Task: estimate the ωB97M-V/C-PCM//B3LYP-D4 result for the aqueous cleavage of the Si-O bond of SiF-O at a corner of the prism Si6O9, on the edge between its two triangles, whose other corners bear H (a cluster model of SiO2) by acid hydrolysis with H3O⁺ (3 further explicit waters, etchant at 1 mol/L, associative path) (remark: this method missed its lab check; probably too high, as the hydronium must stay beside the bond).
Answer: Gibbs free energy of the reactant complex relative to the separated reactants at 25 °C 41.0 kJ/mol, first transition-state free energy referenced to the reactants at infinite separation (silicon–oxygen bond formation, 25 °C) 86.2 kJ/mol, free-energy difference at 25 °C (first intermediate, an adduct, minus separated reactants) 87.0 kJ/mol, Gibbs free energy of TS2 (Si–O bond formation) relative to the separated reactants at 25 °C 102.5 kJ/mol, relative free energy at 25 °C of the adduct formed as the second intermediate, with the sum of the isolated reactants set to zero 99.1 kJ/mol and Gibbs energy ΔG at 25 °C of the third intermediate (an adduct) referenced to infinitely separated reactants 102.8 kJ/mol

Task: estimate the DLPNO-CCSD(T)/CBS//B3LYP-D4 plus ωB97M-V/SMD solvation result for the wet-etch step in which aqueous OH⁻ breaks the In-As bond of the InAs cluster model In(OH)2(H2O)-AsH2 (1 M etchant, no further explicit water, hydrolysis) (remark: this method missed its lab check; includes the metal's uptake of water; the metal may hold too few waters; with so few waters the separated reactants lie too high, so the etchant seems too reactive).
Answer: Gibbs free energy of the reactant complex relative to the separated reactants at 25 °C -76.6 kJ/mol, Gibbs free energy of the first transition state (In-O bond formation and In-As bond cleavage) relative to the separated reactants at 25 °C 30.4 kJ/mol, free energy of the intermediate referenced to the isolated reactants, bond broken with no new group other than water on the metal, T = 25 °C 27.0 kJ/mol, Gibbs energy ΔG of transition state 2 (transfer of hydrogen) relative to the infinitely separated reactants at 25 °C 29.1 kJ/mol and G_rel of the product complex (25 °C, reference: infinitely separated reactants) -35.7 kJ/mol

Task: estimate the PBE0-D3(BJ)/SMD//B3LYP-D4 result for Si–Si bond rupture in aqueous medium with OH⁻ as the etching species (silicon represented by the cluster Si(OH)3–Si(SiH3)3) (1 M etchant, 3 more waters treated explicitly, associative channel) (remark: this method missed its lab check).
Answer: Gibbs free energy of the reactant complex relative to the separated reactants at 25 °C -22.5 kJ/mol, G_rel of the Si–O bond-forming, H-transfer transition state TS1 (25 °C, zero at separated reactants) 41.7 kJ/mol, free-energy difference at 25 °C (first intermediate, an adduct, minus separated reactants) 10.0 kJ/mol, Gibbs energy of the 2nd intermediate with respect to the infinitely separated reactants at 25 °C (bond ruptured, new group attached to the centre) -49.7 kJ/mol, ΔG‡ for H transfer via TS3 measured from the separated reactants at 25 °C -30.9 kJ/mol and G_rel of the product complex (25 °C, reference: infinitely separated reactants) -81.7 kJ/mol

Q: What does PBE0-D3(BJ)/SMD//B3LYP-D4 give for Si–Ge bond cleavage in SiH2(GeH3)-GeH3 (a cluster model of SiGe) by F⁻ in aqueous solution (1 M etchant, 4 more waters treated explicitly, associative channel) (remark: this method missed its lab check)?
A: The Gibbs free energy of the reactant complex relative to the separated reactants at 25 °C is 25.5 kJ/mol, the first transition-state free energy referenced to the reactants at infinite separation (silicon–fluorine bond formation, 25 °C) is 56.7 kJ/mol, the free-energy difference at 25 °C (first intermediate, an adduct, minus separated reactants) is 46.3 kJ/mol, the Gibbs energy of the 2nd intermediate with respect to the infinitely separated reactants at 25 °C (bond ruptured, new group attached to the centre) is 70.8 kJ/mol, the Gibbs free energy of intermediate 3 (bond cleaved, new group on the central atom) relative to the separated reactants at 25 °C is 78.1 kJ/mol and the fourth transition-state free energy with respect to infinitely separated reactants (hydrogen transfer, 25 °C) is 84.8 kJ/mol.

Task: estimate the PBE0-D3(BJ)/SMD//B3LYP-D4 result for the edge-site SiH(OH)-Si bond of a Si10 cluster model of H-terminated Si(100), oxidized in water by a H2O2 + HF mixture (stepwise oxidation mechanism, with 3 additional explicit waters, etchant as a preformed complex at 1 M) (remark: this method missed its lab check).
Answer: Gibbs free energy of the reactant complex relative to the separated reactants at 25 °C 7.7 kJ/mol, ΔG(separated reactants → TS1) for Si-O formation with 5 H transfers at 25 °C 58.8 kJ/mol, Gibbs free energy change for forming the intermediate adduct from the separated reactants at 25 °C 46.9 kJ/mol, TS2 free energy at 25 °C referenced to infinitely separated reactants (Si-O bond making, Si-Si and O-O bond breaking, 3 H transfers) 67.2 kJ/mol and G_rel of the product complex (25 °C, reference: infinitely separated reactants) -467.4 kJ/mol

Q: What does r2SCAN-D4/SMD//B3LYP-D4 give for the Si–Br bond-breaking reaction of Si(SiH3)3–Br, a cluster model for Si following halogen-based etching, with OH⁻(aq) (no added explicit waters, c(etchant) = 1 mol dm⁻³, adduct-free direct pathway) (remark: this method missed its lab check; with so few waters the separated reactants lie too high, so the etchant seems too reactive)?
A: The Gibbs free energy of the reactant complex relative to the separated reactants at 25 °C is 15.4 kJ/mol and the G_rel of the product complex (25 °C, reference: infinitely separated reactants) is -142.2 kJ/mol.

Q: What does r2SCAN-D4/SMD//B3LYP-D4 give for the cleavage of the Si–O bond in the Al silicate model cluster SiF3-OAl(OH)2(H2O) by aqueous HF in the presence of H3O⁺ (reactants plus 3 explicit H2O, preformed etchant complex conc. 1 M, associative mechanism) (remark: this method missed its lab check; includes the metal's uptake of water; the metal may hold too few waters; forms with a further bridge, which can be much lower, were left out)?
A: The Gibbs free energy of the reactant complex relative to the separated reactants at 25 °C is -67.9 kJ/mol, the first transition-state free energy referenced to the reactants at infinite separation (silicon–fluorine bond formation, 25 °C) is -46.9 kJ/mol, the free-energy difference at 25 °C (first intermediate, an adduct, minus separated reactants) is -66.7 kJ/mol, the Gibbs free energy change from the isolated reactants to the second transition state (involving 2 H transfers) at 25 °C is -39.3 kJ/mol, the relative free energy at 25 °C of the adduct formed as the second intermediate, with the sum of the isolated reactants set to zero is -44.7 kJ/mol and the ΔG(TS3, Si–O formation) vs. separated reactants at 25 °C is -31.3 kJ/mol.

Q: What does PBE0-D3(BJ)/SMD//B3LYP-D4 give for the aqueous cleavage of the Si-H bond of Si(SiH3)(OH)2-H (a cluster model of silicon) by F⁻ with NH4⁺ (3 further explicit waters, etchant at 1 mol/L, its parts already together, associative path) (remark: this method missed its lab check)?
A: The Gibbs free energy of the reactant complex relative to the separated reactants at 25 °C is 6.7 kJ/mol, the first transition-state free energy referenced to the reactants at infinite separation (silicon–fluorine bond formation, 25 °C) is 34.5 kJ/mol, the Gibbs free energy change for forming the intermediate adduct from the separated reactants at 25 °C is 26.1 kJ/mol, the ΔG(separated reactants → TS2) for Si–H bond cleavage with transfer of H at 25 °C is 55.7 kJ/mol and the G_rel of the product complex (25 °C, reference: infinitely separated reactants) is -61.1 kJ/mol.

Task: estimate the PBE0-D3(BJ)/SMD//B3LYP-D4 result for the aqueous cleavage of the Sn-O bond of Sn(OH)-OSnOH (a cluster model of SnO) by H2O2 (keeping its O-O bond) (3 further explicit waters, etchant at 1 mol/L, a path on which the metal first binds the new group) (remark: this method missed its lab check; includes the metal's uptake of water; the metal may hold too few waters; forms with a further bridge, which can be much lower, were left out).
Answer: Gibbs free energy of the reactant complex relative to the separated reactants at 25 °C -80.2 kJ/mol, Gibbs energy of the first transition state relative to the separated reactants (Sn-O forms, Sn-O breaks and H transfer, 25 °C) -57.2 kJ/mol, ΔG of the first intermediate (bond unbroken, new non-aqua ligand on the metal) vs. separated reactants at 25 °C -79.3 kJ/mol, G(INT2) − G(separated reactants) at 25 °C (bond intact, new non-aqua ligand on the metal) -69.1 kJ/mol, TS3 free energy vs. free reactants (H transfer with Sn-O bond rupture, 25 °C) -43.2 kJ/mol and G_rel of the product complex (25 °C, reference: infinitely separated reactants) -72.6 kJ/mol

Task: estimate the LC-ωPBE-D3(BJ)/SMD//B3LYP-D4 result for aqueous H2O attack on the Si-O bond of the SiF3-OSi(CH3)3 cluster (silylated oxide or low-k film model) (associative mechanism, in pure water, 3 extra water molecules treated explicitly) (remark: this method missed its lab check).
Answer: Gibbs free energy of the reactant complex relative to the separated reactants at 25 °C 31.3 kJ/mol, free-energy difference at 25 °C (first intermediate, an adduct, minus separated reactants) 18.7 kJ/mol, relative free energy at 25 °C of the adduct formed as the second intermediate, with the sum of the isolated reactants set to zero 19.1 kJ/mol, Gibbs energy ΔG at 25 °C of the third intermediate (an adduct) referenced to infinitely separated reactants 24.5 kJ/mol and ΔG‡ of TS4 (Si–O bond scission) measured from the separated reactants at 25 °C 44.3 kJ/mol

Task: estimate the LC-ωPBE-D3(BJ)/SMD//B3LYP-D4 result for HCl attack on a GaCl2(H2O)-NHGa(OH)2(H2O) cluster representing GaN with Ga–N bond rupture in aqueous medium (3 additional explicit water molecules, 1 M preassociated etchant, incoming ligand binds to the metal first) (remark: this method missed its lab check; includes the metal's uptake of water; the metal may hold too few waters; forms with a further bridge, which can be much lower, were left out).
Answer: Gibbs free energy of the reactant complex relative to the separated reactants at 25 °C -20.1 kJ/mol, first transition-state free energy referenced to the reactants at infinite separation (gallium–chlorine bond formation, 25 °C) 6.6 kJ/mol, ΔG of the intermediate vs. separated reactants (bond intact, new ligand other than H2O on the metal, 25 °C) -35.9 kJ/mol, G_rel(TS2) at 25 °C (Ga–N bond rupture, isolated reactants = 0) 38.5 kJ/mol and G_rel of the product complex (25 °C, reference: infinitely separated reactants) -54.1 kJ/mol

Q: What does ωB97M-V/C-PCM//B3LYP-D4 give for germanium-silicon bond oxidation by an aqueous etchant of H2O2 plus HCl in the GeH3-SiH3 cluster used to model SiGe (3 additional explicit water molecules, 1 M preassociated etchant, single-step oxidation) (remark: this method missed its lab check)?
A: The Gibbs free energy of the reactant complex relative to the separated reactants at 25 °C is 40.1 kJ/mol, the transition-state Gibbs free energy relative to separated reactants, Ge-O and Si-O formation, Ge-Si and O-O cleavage and 2 H transfers at 25 °C is 143.3 kJ/mol and the G_rel of the product complex (25 °C, reference: infinitely separated reactants) is -405.8 kJ/mol.

Q: What does DLPNO-CCSD(T)/CBS//B3LYP-D4 plus ωB97M-V/SMD solvation give for HF attack on an AlCl2(H2O)-PH2 cluster representing AlP with Al–P bond rupture in aqueous medium (extra explicit waters: 3, etchant: 1 M, path: new group binds to the metal first) (remark: this method missed its lab check; includes the metal's uptake of water; the metal may hold too few waters)?
A: The Gibbs free energy of the reactant complex relative to the separated reactants at 25 °C is 6.9 kJ/mol, the ΔG_TS1 relative to infinitely separated reactants (transfer of 3 H), 25 °C is 18.0 kJ/mol, the G(INT1) − G(separated reactants), intact bond, metal with no new group other than water, 25 °C is -63.1 kJ/mol, the Gibbs free energy of TS2 (Al–F bond formation with H transfer) relative to the separated reactants at 25 °C is -6.5 kJ/mol, the G(INT2) − G(separated reactants) at 25 °C (bond intact, new non-aqua ligand on the metal) is -95.2 kJ/mol and the G_rel of the product complex (25 °C, reference: infinitely separated reactants) is -120.8 kJ/mol.

Task: estimate the PBE0-D3(BJ)/SMD//B3LYP-D4 result for the aqueous cleavage of the Zr-O bond of Zr(OH)F2-OZr(OH)3 (a cluster model of ZrO2) by HF with H3O⁺ (3 further explicit waters, etchant at 1 mol/L, its parts already together, a path on which the metal first binds the new group) (remark: this method missed its lab check; includes the metal's uptake of water; the metal may hold too few waters; forms with a further bridge, which can be much lower, were left out).
Answer: Gibbs free energy of the reactant complex relative to the separated reactants at 25 °C -112.9 kJ/mol, first transition-state free energy referenced to the reactants at infinite separation (zirconium–fluorine bond formation, 25 °C) -77.0 kJ/mol, ΔG of the first intermediate (bond unbroken, new non-aqua ligand on the metal) vs. separated reactants at 25 °C -144.8 kJ/mol, Gibbs free energy change from the isolated reactants to the second transition state (involving 2 H transfers) at 25 °C -104.0 kJ/mol, G(INT2) − G(separated reactants) at 25 °C (bond intact, new non-aqua ligand on the metal) -151.6 kJ/mol and relative Gibbs energy of TS3 (Zr-O scission, 25 °C, separated reactants = 0) -93.8 kJ/mol

Q: What does ωB97M-V/C-PCM//B3LYP-D4 give for H3PO4 attack on a Si(OH)3-OSiH3 cluster representing SiO2 with Si–O bond rupture in aqueous medium (no added explicit waters, c(etchant) = 1 mol dm⁻³, via an associative pathway) (remark: this method missed its lab check)?
A: The Gibbs free energy of the reactant complex relative to the separated reactants at 25 °C is 14.0 kJ/mol, the G_rel of the Si–O bond-forming, H-transfer transition state TS1 (25 °C, zero at separated reactants) is 76.1 kJ/mol, the Gibbs free energy change for forming the intermediate adduct from the separated reactants at 25 °C is 57.0 kJ/mol and the G_rel of the product complex (25 °C, reference: infinitely separated reactants) is 28.6 kJ/mol.

Q: What does ωB97M-V/SMD//B3LYP-D4 give for the Si-O bond-breaking step in wet etching of a silylated oxide or low-k film by aqueous OH⁻ (cluster model Si(OH)3-OSi(CH3)3) (1 M etchant, 3 more waters treated explicitly, associative channel) (remark: this method missed its lab check)?
A: The Gibbs free energy of the reactant complex relative to the separated reactants at 25 °C is -8.9 kJ/mol, the first transition-state free energy referenced to the reactants at infinite separation (silicon–oxygen bond formation, 25 °C) is 40.9 kJ/mol, the Gibbs free energy change for forming the intermediate adduct from the separated reactants at 25 °C is 24.1 kJ/mol, the G_rel(TS2) at 25 °C (Si–O bond rupture, isolated reactants = 0) is 39.1 kJ/mol and the G_rel of the product complex (25 °C, reference: infinitely separated reactants) is 6.2 kJ/mol.

Task: estimate the ωB97M-V/C-PCM//B3LYP-D4 result for the aqueous cleavage of the Si-O bond of Si(OH)-O at a corner of the cube Si8O12, whose other corners bear H (a cluster model of SiO2) by water (helped by H3PO4) (3 further explicit waters, etchant at 1 mol/L, associative path) (remark: this method missed its lab check).
Answer: Gibbs free energy of the reactant complex relative to the separated reactants at 25 °C 17.1 kJ/mol, Gibbs free energy change for forming the intermediate adduct from the separated reactants at 25 °C 94.1 kJ/mol, Gibbs free energy of TS2 (Si–O bond cleavage with H transfer) relative to the separated reactants at 25 °C 95.5 kJ/mol and G_rel of the product complex (25 °C, reference: infinitely separated reactants) 27.3 kJ/mol

Q: What does LC-ωPBE-D3(BJ)/SMD//B3LYP-D4 give for the Si(SiH3)3–Cl + HF reaction in water (Si–Cl cleavage, cluster model of Si following a halogen etch) (etchant 1 mol dm⁻³, 1 additional explicit solvent water, associative mechanism) (remark: this method missed its lab check)?
A: The Gibbs free energy of the reactant complex relative to the separated reactants at 25 °C is 32.1 kJ/mol, the Gibbs free energy change for forming the intermediate adduct from the separated reactants at 25 °C is 51.8 kJ/mol and the G_rel of the product complex (25 °C, reference: infinitely separated reactants) is 32.8 kJ/mol.

Task: estimate the PBE0-D3(BJ)/SMD//B3LYP-D4 result for the aqueous cleavage of the Si-Si bond of Si(OH)F-Si on an edge of a ten-atom cage cut from silicon and capped with H, as on a (100) face (a cluster model of silicon) by HF with H3O⁺ (3 further explicit waters, etchant at 1 mol/L, its parts already together, associative path) (remark: this method missed its lab check).
Answer: Gibbs free energy of the reactant complex relative to the separated reactants at 25 °C 19.3 kJ/mol, G_rel of the Si–F bond-forming, H-transfer transition state TS1 (25 °C, zero at separated reactants) 61.2 kJ/mol, free-energy difference at 25 °C (first intermediate, an adduct, minus separated reactants) 42.9 kJ/mol, Gibbs free energy of TS2 (Si–Si cleavage and H transfer) relative to the separated reactants at 25 °C 91.3 kJ/mol, Gibbs energy of the 2nd intermediate with respect to the infinitely separated reactants at 25 °C (bond ruptured, new group attached to the centre) 76.8 kJ/mol and G_rel of the product complex (25 °C, reference: infinitely separated reactants) -64.2 kJ/mol

Q: What does r2SCAN-D4/SMD//B3LYP-D4 give for In–As oxidation by H2O2(aq) in InAs modeled as the In(OH)2(H2O)-AsH2 cluster (4 additional explicit water molecules, 1 M etchant, stepwise oxidation) (remark: this method missed its lab check; includes the metal's uptake of water; the metal may hold too few waters)?
A: The Gibbs free energy of the reactant complex relative to the separated reactants at 25 °C is -33.5 kJ/mol, the ΔG‡(TS1) vs. separated reactants, As-O forms, O-O breaks, 2 H transfers, 25 °C is 39.0 kJ/mol, the Gibbs energy of the first intermediate relative to the separated reactants, with the bond whole and no new group other than water on the metal after the oxidant has split, 25 °C is -260.8 kJ/mol, the Gibbs free energy change from the isolated reactants to the second transition state (involving 2 H transfers) at 25 °C is -253.9 kJ/mol, the ΔG of INT2 relative to the separated reactants (bond intact, oxidant cleaved, no new non-water ligand on the metal, 25 °C) is -277.6 kJ/mol and the G_rel of the product complex (25 °C, reference: infinitely separated reactants) is -284.4 kJ/mol.

Task: estimate the r2SCAN-D4/SMD//B3LYP-D4 result for the aqueous cleavage of the Si-C bond of SiH-CH2 at a corner of the cage Si4(CH2)6, whose other corners bear H (a cluster model of SiC) by F⁻ (1 M etchant, 3 more waters treated explicitly, associative channel) (remark: this method missed its lab check).
Answer: Gibbs free energy of the reactant complex relative to the separated reactants at 25 °C 33.5 kJ/mol, first transition-state free energy referenced to the reactants at infinite separation (silicon–fluorine bond formation, 25 °C) 130.7 kJ/mol, Gibbs free energy change for forming the intermediate adduct from the separated reactants at 25 °C 119.6 kJ/mol and G_rel of the product complex (25 °C, reference: infinitely separated reactants) 13.8 kJ/mol

Task: estimate the LC-ωPBE-D3(BJ)/SMD//B3LYP-D4 result for the cleavage of the In–O bond by H2O2 (O–O bond retained) in water for the InCl2(H2O)-OIn(OH)2(H2O) cluster model of In2O3 (extra explicit waters: 3, etchant: 1 M, path: new group binds to the metal first) (remark: this method missed its lab check; includes the metal's uptake of water; the metal may hold too few waters; forms with a further bridge, which can be much lower, were left out).
Answer: Gibbs free energy of the reactant complex relative to the separated reactants at 25 °C -35.5 kJ/mol, first transition-state free energy referenced to the reactants at infinite separation (indium–oxygen bond formation, 25 °C) -19.2 kJ/mol, ΔG of the first intermediate (bond unbroken, new non-aqua ligand on the metal) vs. separated reactants at 25 °C -37.0 kJ/mol, G(INT2) − G(separated reactants) at 25 °C (bond intact, new non-aqua ligand on the metal) -33.9 kJ/mol, relative Gibbs energy of TS3 (In-O scission, 25 °C, separated reactants = 0) -1.1 kJ/mol and G_rel of the product complex (25 °C, reference: infinitely separated reactants) -15.8 kJ/mol

Task: estimate the ωB97M-V/C-PCM//B3LYP-D4 result for the reaction of HF(aq) with the low-k SiOCH model cluster Si(OH)3-CH3 that cleaves the Si–C bond (1 M etchant, 6 more waters treated explicitly, associative channel) (remark: this method missed its lab check).
Answer: Gibbs free energy of the reactant complex relative to the separated reactants at 25 °C 23.6 kJ/mol, G_rel of the Si–F bond-forming, H-transfer transition state TS1 (25 °C, zero at separated reactants) 85.7 kJ/mol, Gibbs free energy change for forming the intermediate adduct from the separated reactants at 25 °C 31.4 kJ/mol, ΔG‡ of TS2 for Si–C cleavage with 3 H transfers at 25 °C, measured from the separated reactants 174.3 kJ/mol and G_rel of the product complex (25 °C, reference: infinitely separated reactants) -91.8 kJ/mol

Task: estimate the ωB97M-V/C-PCM//B3LYP-D4 result for the Si(OSiH3)3-OSiH3 + 2 HF reaction (aqueous, Si-O cleavage, SiO2 cluster model) (reactants plus 3 explicit H2O, preformed etchant complex conc. 1 M, associative mechanism) (remark: this method missed its lab check).
Answer: Gibbs free energy of the reactant complex relative to the separated reactants at 25 °C 41.7 kJ/mol, G_rel of the Si–F bond-forming, H-transfer transition state TS1 (25 °C, zero at separated reactants) 77.7 kJ/mol, free-energy difference at 25 °C (first intermediate, an adduct, minus separated reactants) 77.6 kJ/mol, relative free energy at 25 °C of the adduct formed as the second intermediate, with the sum of the isolated reactants set to zero 57.1 kJ/mol, Gibbs energy ΔG at 25 °C of the third intermediate (an adduct) referenced to infinitely separated reactants 60.4 kJ/mol and relative Gibbs energy of TS3 (Si-O scission, 25 °C, separated reactants = 0) 60.2 kJ/mol

Q: What does r2SCAN-D4/SMD//B3LYP-D4 give for the wet-chemical oxidation of the Ge-Si bond of the SiGe model cluster Ge(SiH3)2(OH)-SiH3 by AcOOH with HF in water (3 additional explicit water molecules, 1 M preassociated etchant, single-step oxidation) (remark: this method missed its lab check)?
A: The Gibbs free energy of the reactant complex relative to the separated reactants at 25 °C is 13.0 kJ/mol, the ΔG_TS relative to separated reactants, Ge-O formation, Si-O formation, Ge-Si scission, O-O scission and H transfer, 25 °C is 46.9 kJ/mol and the G_rel of the product complex (25 °C, reference: infinitely separated reactants) is -419.6 kJ/mol.

Task: estimate the PBE0-D3(BJ)/SMD//B3LYP-D4 result for silicon-germanium bond oxidation by an aqueous etchant of H2O2 plus HF in the Si(OH)3-GeH3 cluster used to model SiGe (stepwise oxidation mechanism, with 3 additional explicit waters, etchant as a preformed complex at 1 M) (remark: this method missed its lab check).
Answer: Gibbs free energy of the reactant complex relative to the separated reactants at 25 °C 6.4 kJ/mol, Gibbs free energy change for forming the intermediate adduct from the separated reactants at 25 °C 62.3 kJ/mol, Gibbs free energy of TS2 relative to the free reactants at 25 °C (Ge–O forms, Si–Ge breaks, O–O breaks and 3 H transfers) 80.0 kJ/mol and G_rel of the product complex (25 °C, reference: infinitely separated reactants) -463.7 kJ/mol

Task: estimate the ωB97M-V/C-PCM//B3LYP-D4 result for Si–O bond cleavage in Si(OSiH3)3-OSiH3 (SiO2 cluster model) by HF2⁻ and NH4⁺ in aqueous solution (reactants plus 3 explicit H2O, preformed etchant complex conc. 1 M, associative mechanism) (remark: this method missed its lab check).
Answer: Gibbs free energy of the reactant complex relative to the separated reactants at 25 °C 42.5 kJ/mol, first transition-state free energy referenced to the reactants at infinite separation (silicon–fluorine bond formation, 25 °C) 64.8 kJ/mol, Gibbs free energy change for forming the intermediate adduct from the separated reactants at 25 °C 46.0 kJ/mol, Gibbs energy change from the separated reactants to transition state 2 (Si–O bond scission accompanied by 2 hydrogen transfers) at 25 °C 69.2 kJ/mol and G_rel of the product complex (25 °C, reference: infinitely separated reactants) 21.9 kJ/mol

Task: estimate the ωB97M-V/SMD//B3LYP-D4 result for the aqueous cleavage of the Si-B bond of SiH2(OH)-BH3⁻ (a cluster model of boron-doped silicon) by HF2⁻ with NH4⁺ (direct reaction with 1 M pre-associated etchant without forming an adduct, 3 extra explicit solvent waters) (remark: this method missed its lab check).
Answer: Gibbs free energy of the reactant complex relative to the separated reactants at 25 °C 22.9 kJ/mol, free energy ΔG at 25 °C of the first activated complex, for transfer of H, taking the separated reactants as zero 93.1 kJ/mol, ΔG (separated reactants → intermediate, bond uncleaved, T = 25 °C) 39.5 kJ/mol and G_rel of the product complex (25 °C, reference: infinitely separated reactants) -100.2 kJ/mol

Q: What does PBE0-D3(BJ)/SMD//B3LYP-D4 give for the aqueous cleavage of the Si-Ge bond of SiH2-Ge on an edge of a ten-atom cage cut from silicon and capped with H, as on a (100) face, with Si elsewhere (a cluster model of SiGe) by F⁻ (1 M etchant, 3 more waters treated explicitly, associative channel) (remark: this method missed its lab check)?
A: The Gibbs free energy of the reactant complex relative to the separated reactants at 25 °C is 30.8 kJ/mol, the first transition-state free energy referenced to the reactants at infinite separation (silicon–fluorine bond formation, 25 °C) is 56.9 kJ/mol, the free-energy difference at 25 °C (first intermediate, an adduct, minus separated reactants) is 44.1 kJ/mol, the Gibbs energy of the 2nd intermediate with respect to the infinitely separated reactants at 25 °C (bond ruptured, new group attached to the centre) is 51.3 kJ/mol, the Gibbs free energy change from the separate reactants to transition state 3 (forming the Si–O bond and transferring H) at 25 °C is 93.9 kJ/mol and the G_rel of the product complex (25 °C, reference: infinitely separated reactants) is 20.4 kJ/mol.

Task: estimate the LC-ωPBE-D3(BJ)/SMD//B3LYP-D4 result for the aqueous cleavage of the Si-O bond of SiH(CH3)2-OSiH3 (a cluster model of a silylated oxide or low-k film) by H3PO4 (3 further explicit waters, etchant at 1 mol/L, direct path with no adduct) (remark: this method missed its lab check).
Answer: Gibbs free energy of the reactant complex relative to the separated reactants at 25 °C 22.5 kJ/mol, free-energy barrier from the separated reactants for forming one Si–O bond and cleaving another Si–O bond with 2 hydrogen transfers at 25 °C 86.6 kJ/mol and G_rel of the product complex (25 °C, reference: infinitely separated reactants) 19.7 kJ/mol

Task: estimate the PBE0-D3(BJ)/SMD//B3LYP-D4 result for the aqueous cleavage of the Si-O bond of Si(OH)2F-OSi(OH)3 (a cluster model of SiO2) by H2F3⁻ (3 further explicit waters, etchant at 1 mol/L, associative path) (remark: this method missed its lab check).
Answer: Gibbs free energy of the reactant complex relative to the separated reactants at 25 °C -12.0 kJ/mol

Q: What does ωB97M-V/C-PCM//B3LYP-D4 give for the aqueous cleavage of the Si-Si bond of Si(OH)3-SiH2PH2 (a cluster model of phosphorus-doped silicon) by F⁻ (1 M etchant, 3 more waters treated explicitly, associative channel) (remark: this method missed its lab check)?
A: The Gibbs free energy of the reactant complex relative to the separated reactants at 25 °C is 2.4 kJ/mol, the first transition-state free energy referenced to the reactants at infinite separation (silicon–fluorine bond formation, 25 °C) is 32.7 kJ/mol, the Gibbs free energy change for forming the intermediate adduct from the separated reactants at 25 °C is 17.8 kJ/mol, the Gibbs free energy of TS2 (Si–Si cleavage and H transfer) relative to the separated reactants at 25 °C is 33.3 kJ/mol and the G_rel of the product complex (25 °C, reference: infinitely separated reactants) is -85.9 kJ/mol.